Simulation summary

[r2SCAN+rVV10] α-cristobalite SiO2(101) slab bearing 4.9 single silanols (≡Si-OH) per square nanometer of surface, band of the Si-O stretch of OH bonded to Si (mixed with the motion of the slab's own bonds; the higher in wavenumber of 2 such; 2 modes per cell) at the reacting site after the step O-HfCl3* + H2O → O-HfCl2(OH)* + HCl (earlier: HfCl4 binds at O-H and loses Cl as HCl), 1.6 nm² per periodic cell (remark: the product may have lower forms): mean length of the stretching bonds = 1.613 Å, Cartesian force constant between the bond's two atoms (along the bond) = 28.9 eV/Å², share of the named motion in the band = 62 %
[rev-vdW-DF2] β-Si3N4(0001) with 6.0 NH2 and 6.0 NH per nm², band of the Si-N stretch of NH2 bonded to Hf and Si (4 modes per cell) at the reacting site after the step N-HfCl3* + N2H4 → N-HfCl2(NHNH2)* + HCl (earlier: HfCl4 binds at N-H and loses Cl as HCl), 1.5 nm² cell (remark: the product may have lower forms): mean length of the stretching bonds = 1.772 Å
[DFT-PBEsol] a-InGaZnO4 with 6.9 surface OH sites per nm², band of the C-C stretch of CH3 bonded to C (the lower in wavenumber of 2 such; 2 modes per cell) at the reacting site before the step O-SiH2(NEt2)* + H2O → O-SiH2(OH)* + HNEt2 (earlier: SiH2(NEt2)2 binds at O-H and loses NEt2 as HNEt2), 1.2 nm² per periodic cell (remark: one small patch, and a learned potential made the glass): mean length of the stretching bonds = 1.519 Å
[DFT-PBEsol] Ru(0001) with hcp-site O at one-quarter-monolayer coverage in a (2×2) arrangement, band of the Ru-C stretch of CH bonded to two C and Ru (mixed with the antisymmetric Ru-C stretch of C bonded to two C and three Ru; one mode per cell) at the reacting site after the step RuCp2 → C10H9Ru* + H* (RuCp2 dissociates at a C-H bond of a ring), 1.0 nm² per periodic cell (remark: the product may have lower forms): mean length of the stretching bonds = 2.168 Å